compound  symmetry  case  method  remark  optical absorption coefficient α at 240 nm [per μm]  photovoltaic efficiency limit for an absorber thickness of 500 nm [%]  Abbe number
orthorhombic F5 Rb1 Sn2  Imm2, No. 44  gap: G0W0, wavelength: 240, thickness: 500  an independent-particle absorption spectrum (r²SCAN+rVV10, shifted to G0W0's gap)  on G0W0's gap  0.00  0.0  33.2